We ran r2SCAN-D4/SMD//B3LYP-D4 on the aqueous cleavage of the Si-Ge bond of Si(OSiH3)2(GeH3)-GeH3 (a cluster model of SiGe under its native oxide) by F⁻ (3 extra explicit H2O, [etchant] = 1 M, associative pathway) (remark: this method missed its lab check) and found that its Gibbs energy of the reactant complex relative to the separated reactants (25 °C) is 40.5 kJ/mol, its Gibbs energy of the first intermediate relative to the separated reactants (adduct, 25 °C) is 25.1 kJ/mol, its Gibbs energy of the second transition state relative to the separated reactants (Si-Ge breaks, 25 °C) is 39.1 kJ/mol, its Gibbs energy of the second intermediate relative to the separated reactants (with the bond broken and a new group on the center, 25 °C) is 20.6 kJ/mol, its Gibbs energy of the third intermediate relative to the separated reactants (with the bond broken and a new group on the center, 25 °C) is 31.6 kJ/mol and its Gibbs energy of the product complex relative to the separated reactants (25 °C) is -66.5 kJ/mol.

We ran DFT-r2SCAN on cation-codoped polar orthorhombic HfO2 containing Al (3.12% of cation sites) and Nb (3.12% of cation sites) (stress-free, single Hf30AlNbO64 special quasirandom structure, collective polarization reversal through the Pbcm intermediate with oxygen crossing the cation planes) (remark: not checked against measurements) and found that its switching barrier is 174.3 meV per formula unit, its energy of the reversed state relative to the start, with the dopants left in place is -2.0 meV per formula unit and its spontaneous polarization (half the charge switched along c) is 72.4 μC/cm².

When the etch reaction Ru(s) + 2 HCl(g) + PMe3(g) → RuCl2(PMe3)(g) + H2(g) of bulk Ru crystal (P63/mmc) is calculated with RPBE//r2SCAN+rVV10 (remark: only r2SCAN+rVV10 has a lab check's verdict; another spin state is close in energy), the overall reaction energy per atom removed is 0.92 eV.

We ran harmonic transition-state theory on optB88-vdW//rev-vdW-DF2 on the reaction cyclo[CH2CH2CHCHCH]* → CpH* + H* on Co/Si-terminated CoSi2(110) (remark: the same calculation in rev-vdW-DF2 missed its lab check on barriers; the barrier may be too low, as DFT didn't follow the whole path) and found that its log10 of the forward rate constant in s⁻¹ (200 °C) is 4.7, its log10 of the forward rate constant in s⁻¹ (300 °C) is 6.1, its log10 of the forward rate constant in s⁻¹ (400 °C) is 7.0 and its log10 of the backward rate constant in s⁻¹ (300 °C, per site at unit coverages) is 5.8.

We ran transition-state theory on r2SCAN+rVV10 on MoO2Br2 adsorbed on a-TiO2 with a surface OH coverage of 4.1 per nm² (surface cell area 1.46 nm²) (remark: not checked against measurements; one patch of a glass that a learned potential made) and found that its Arrhenius activation energy of molecular desorption (250 °C) is 1.29 eV, its log10 of the prefactor of molecular desorption in s⁻¹ (250 °C) is 18.5, its log10 of the rate constant of molecular desorption in s⁻¹ (150 °C) is 3.2, its log10 of the rate constant of molecular desorption in s⁻¹ (250 °C) is 6.1, its log10 of the rate constant of molecular desorption in s⁻¹ (350 °C) is 8.1 and its log10 of the rate constant of molecular desorption in s⁻¹ (450 °C) is 9.5.

We ran DFT-r2SCAN on W diffusing interstitially in carbon (C) (Fd-3m) (path: the lowest for long-range travel, charge 0) and found that its migration barrier is 3.97 eV.

We ran rev-vdW-DF2 on MoI* dissociation to Mo* and I* on the Mo(111) surface and found that its Mo-I distance in the transition state (breaking bond) is 4.20 Å, its magnitude of the transition state's imaginary frequency (rigid slab) is 32 cm-1, its net Bader charge on the adsorbate in the transition state is -0.58 e and its zero-point correction to the forward barrier is 0.00 eV.

When an O atom (bonded to 1 In, 1 Ga and 2 Zn; 3.15 Å from the defect) at an O vacancy (charge 0; the missing O was bonded to 1 In, 1 Ga and 1 Zn; nearest metals In at 1.4 Å, Ga at 1.6 Å, Zn at 2.3 Å, Zn at 2.8 Å and Zn at 3.0 Å) in am-InGaZnO4 is calculated with LAK on r2SCAN geometries (remark: such values missed their lab check; a learned potential made the glass; the sign means little, as η is near 1), the quadrupole coupling C_Q of ¹⁷O is -3.86 MHz.

When ytterbium-doped wurtzite AlN (8.33% of cation sites) (fully relaxed, single Al44Yb4N48 SQS) is calculated with DFT (LDA), the longitudinal sound speed along c at open circuit is 9.23 km/s.

We ran RPBE//r2SCAN+rVV10 on the reaction SiH2Cl2(g) → SiHCl2* + H* (dissociative adsorption; SiHCl2 goes to the Sn atom and H to the Ge atom) at neighbouring atoms of two dimers in one row (bare Ge and bare Sn) on clean Ge(001)-2×1 (2.56 nm² cell) (remark: r2SCAN+rVV10 missed its lab check on barriers) and found that its activation barrier (from the adsorbed state) is 0.51 eV, its transition-state energy (relative to the separated reactants) is 0.84 eV, its reverse barrier is 1.04 eV and its overall barrier (largest rise from any state to a later one) is 0.84 eV.

We ran rev-vdW-DF2 on CH3C(CH)O adsorbed on Ir(111) (remark: this method missed its lab check) and found that its formation energy (against CH4(g), H2O(g) and H2(g)) is 2.19 eV.

We ran rev-vdW-DF2 on CH2NH2 adsorbed on Al/Rh-terminated RhAl(110) and found that its net Bader charge on the adsorbate is -0.34 e, its work function change on adsorption (one adsorbate per 1.01 nm²) is -0.83 eV and its highest harmonic wavenumber of the adsorbate is 3394 cm-1.

When zinc oxide (ZnO) (P63mc) (WZ, [10-10] tension, other σ_ij = 0) is calculated with DFT-PBEsol, the true tensile stress (at 1% tensile strain) is 1.17 GPa, the true tensile stress (at 2.5% tensile strain) is 2.99 GPa, the true tensile stress (at 5% tensile strain) is 6.16 GPa, the true tensile stress (at 7.5% tensile strain) is 9.52 GPa, the true tensile stress (at 10% tensile strain) is 12.9 GPa and the true tensile stress (at 12.5% tensile strain) is 16.1 GPa.

When F2 on clean Si(100)-p(2×2) with buckled dimers (coverage 0.85 per nm², reacted: split into 2 × F (on Si), 1 F-F bond opened) is calculated with r2SCAN+rVV10, the shortest bond from adsorbate F to surface Si is 1.61 Å.

We ran HSE06 on r2SCAN geometries on a Zn atom (bonded to 4 O at 1.89 to 2.12 Å) in amorphous mixed oxide of indium, gallium and zinc in the atomic proportions 5:1:6 (pristine, quenched model 4) (remark: such values missed their lab check; a learned potential made the glass) and found that its quadrupole coupling C_Q of ⁶⁷Zn is -31.0 MHz.

We ran DD-RSH-CAM on Zn incorporated on the C sublattice (Zn_{C}) in 4H-silicon carbide (2b site, CN = 4 (Si), d_avg = 1.88 Å) and found that its transition level above valence band (+1/0) is 1.82 eV, its transition level below conduction band (+1/0) is 1.51 eV, its transition level above valence band (0/-1) is 2.47 eV, its transition level below conduction band (0/-1) is 0.87 eV, its transition level above valence band (-1/-2) is 2.94 eV and its transition level below conduction band (-1/-2) is 0.40 eV.

When interstitial Cr in ferroelectric LiNbO3 (R3c) is calculated with DD-RSH-CAM (remark: a lower state may be missing; less sure for a partly filled d or f shell; a charge may not be stable; the guest may have taken a host atom's site; this method missed its lab check), the transition level above valence band (+4/+3) is 1.49 eV and the transition level below conduction band (+4/+3) is 4.80 eV.

We ran DFT-r2SCAN on the In-vacancy pair (In_{Ga}–V_{N}) in wurtzite gallium nitride (P63mc) (charge state +1) (remark: such values missed their lab check, which had only other elements) and found that its initial-state Ga 2p binding-energy shift from the perfect crystal (mean over 2 atoms 2.4 Å from the defect's centre) is 1.09 eV, its initial-state Ga 2p binding-energy shift from the perfect crystal (one atom 2.5 Å from the defect's centre) is 1.15 eV and its initial-state Ga 2p binding-energy shift from the perfect crystal (one atom 3.1 Å from the defect's centre) is 0.32 eV.

We ran ωB97M-V//ωB97X-D3(BJ) on the gas-phase dissociative ionization e⁻ + Me2CO → CH3CO + CH3⁺ + 2 e⁻ (parent molecule: acetone) and found that its thermochemical threshold energy at 0 K is 13.33 eV.

We ran r2SCAN+rVV10//rev-vdW-DF2 on the reaction 11 Al3Ti(s) + Ti(CH3CH(CH3)O)4(g) → 4/3 Al2O3(s) + 12 TiC(s) + 91/3 Al(s) + 14 H2(g) (remark: this method missed its lab check, putting depositions too far uphill) and found that its electronic reaction energy is -8.82 eV, its reaction free energy with each gas at 1 bar (200 °C) is -19.31 eV, its reaction free energy with each gas at 1 bar (300 °C) is -20.80 eV and its reaction free energy with each gas at 1 bar (400 °C) is -22.31 eV.

We ran DFT (LDA) on t-phase HfO2 (P42/nmc) with 6.25% Ca (cation-site basis) and 3.12% compensating O vacancies (O-site basis) (epitaxial constraint: polar phase (111), biaxial strain 0%, orientation of lowest energy for this phase, 1 SQS, Hf30Ca2O62) (remark: not checked against measurements; the tetragonal cell is distorted, and is tetragonal only on average) and found that its shortest edge of the pseudocubic cell is 5.046 Å, its middle edge of the pseudocubic cell is 5.066 Å and its longest edge of the pseudocubic cell is 5.095 Å.

When the reaction [C8H17S]* + Mo(CO)6 → [C8H17S]Mo(CO)5* + CO at a full inhibitor layer of 1-octanethiol (bound by OctSH + OH* → C8H17S* + H2O; 4.5 per nm²) on a-Al2O3 with a surface OH coverage of 7.2 per nm² (1.11 nm² slab cell, gas phase at 10 Pa) is calculated with transition-state theory on optB88-vdW//r2SCAN+rVV10 (remark: not checked against measurements; a higher saddle may lie on the way; an unconfirmed saddle; one patch of a glass that a learned potential made; the slab has a lower form; with estimated vibrations), the Arrhenius activation energy of the reaction from the adsorbed state (250 °C) is 2.61 eV, the log10 of the rate constant of the reaction from the adsorbed state in s⁻¹ (250 °C) is -12.9 and the log10 of the reaction probability per collision (250 °C) is -25.2.

When W in place of one Ni atom 5.0 Å below the Ni/Si-terminated NiSi(010) surface (axes b < a < c) is calculated with rev-vdW-DF2, the height of W above the clean surface's top atoms is -4.90 Å, the displacement of W from the lattice site is 0.19 Å, the distance from W to the nearest Si is 2.38 Å, the distance from W to the nearest Ni is 2.68 Å, the Bader charge of W is 0.03 e and the largest displacement of a host atom is 0.23 Å.

When a surface In atom (bonded to 3 P, and to S of the adsorbate; 0.4 Å below the adsorbate-free surface's top heavy atom) beside intact adsorbed EtSH on clean InP(110) slab (adsorption density 0.68 nm⁻²) is calculated with HSE06 ΔSCF on r2SCAN+rVV10 geometries (remark: its lab check passed, but had no case like this; its calibration, in a metal, may not carry over), the core-level In 3d5/2 binding energy (from the vacuum level of the adsorbate-free surface, calibrated to one measured line) is 449.28 eV.

We ran HSE06 ΔSCF on r2SCAN geometries on the C-Mg pair (C_{Si}–Mg_{Si}) in α-quartz silica (charge -2, atom: Mg with 4 O at 1.89 to 1.93 Å, part of the defect) (remark: such values missed their lab check, which had only other elements; the frozen core may make Mg's shifts 10 to 20% too large) and found that its core-level Mg 2p binding-energy shift (relative to Mg on Si's site at charge -2) is 0.51 eV.

When Sb incorporated on the Si sublattice (Sb_{Si}) in zincblende Ge0.5Si0.5 (ordered approximant, net defect charge +1 e, e-ph scattering omitted) is calculated with PBEsol (partly with r2SCAN force constants) + T-matrix and Boltzmann transport (remark: the same calculation in r2SCAN missed its lab check on dopants that give free carriers; the real, disordered material conducts heat much less well), the lattice thermal conductivity at 300 K (1e17 defects/cm³) is 108 W/(m K), the lattice thermal conductivity at 300 K (1e18 defects/cm³) is 104 W/(m K), the lattice thermal conductivity at 300 K (1e19 defects/cm³) is 84.4 W/(m K), the lattice thermal conductivity at 300 K (1e20 defects/cm³) is 49.0 W/(m K) and the lattice thermal conductivity at 300 K (1e21 defects/cm³) is 19.5 W/(m K).

We ran CCSD(T)//ωB97X-D3(BJ) on gas-phase ReO3Br fragmenting into ReO3 and atomic bromine (remark: not checked against measurements; some of this molecule's thresholds have a large triples correction) and found that its bond dissociation energy at 0 K is 3.56 eV.

We ran PBE0-D3(BJ) on the gas-phase reaction Ir(iPr-amd)(chd) + NH3 → Ir(NH2)(chd) + HiPr-amd (chd: 1,3-cyclohexadiene, iPr-amd: N,N'-diisopropylacetamidinato) (remark: not checked against measurements) and found that its reaction enthalpy at 298 K is 94.8 kJ/mol and its reaction entropy at 298 K and 1 bar is 48 J/(mol K).

When the V + I system (two neutral atoms in free space) (classical trajectories on the repulsive branch of the lowest potential curve found, at the stated c.m. energy) is calculated with scalar-relativistic ωB97M-V (remark: not checked against measurements), the momentum-transfer cross section (at 100 eV) is 4.77 Å², the momentum-transfer cross section (at 300 eV) is 2.91 Å², the momentum-transfer cross section (at 1000 eV) is 1.49 Å² and the momentum-transfer cross section (at 3000 eV) is 0.768 Å².

We ran DFT-r2SCAN on polar orthorhombic (Pca21) HfO2 with Gd on 12.5% of the cation sites, Ge on 6.25% of the cation sites and compensating vacancies on 3.12% of the O sites (stress-free, one quasi-random Hf26Gd4Ge2O62 cell, lowest unconstrained path found for polarization reversal in 32 formula units) (remark: not checked against measurements) and found that its switching barrier is 118.4 meV per formula unit.

We ran PBE0-D3(BJ)//ωB97X-D3(BJ) on Hf–SH bond cleavage in gas-phase Hf(SH) (remark: not checked against measurements; an atom's spin-orbit lowering may be too small; the neutral has a lower form) and found that its bond dissociation energy at 0 K is 3.79 eV.

We ran r2SCAN-D4//ωB97X-D3(BJ) on gaseous Si(NMe2)3(OMe) (name: tris(dimethylamino)(methoxy)silane) (remark: not checked against measurements) and found that its vertical ionization energy is 7.12 eV and its adiabatic ionization energy is 6.78 eV.